Compound  Symmetry  Theory  Remark  Result
AlGaSnBi2  P42/mmc  PET-OMat-S (machine-learned potential)  -  shear modulus (Hill average) 5.21 GPa; Young's modulus (Hill average) 15.08 GPa; highest zone-centre vibration of the computed cell 201.5 cm⁻¹; energy relative to the P4/nmm order -0.192 meV/atom; Poisson's ratio (Hill average) 0.447
CaFeC  P4/nmm  PET-OMat-S (machine-learned potential)  -  shear modulus (Hill average) 41.83 GPa; Young's modulus (Hill average) 95.18 GPa; elastic constant C11 172.2 GPa; elastic constant C12 28.88 GPa; elastic constant C13 9.28 GPa; elastic constant C33 43.17 GPa
Mn6N  P-31m  SevenNet-l3i5 (machine-learned potential)  -  shear modulus (Hill average) 71.17 GPa; Young's modulus (Hill average) 176.2 GPa; elastic constant C11 205.9 GPa; elastic constant C12 54.24 GPa; elastic constant C13 49.87 GPa; elastic constant C33 299.6 GPa
Mg2KAlTe4  I-42m  SevenNet-0 (machine-learned potential)  doubtful: it relaxed to a cell whose proportions differ from the given one's by over 8%  shear modulus (Hill average) 4.98 GPa; Young's modulus (Hill average) 14.05 GPa; elastic constant C11 43.81 GPa; elastic constant C12 26.96 GPa; elastic constant C13 24.19 GPa; elastic constant C33 24.02 GPa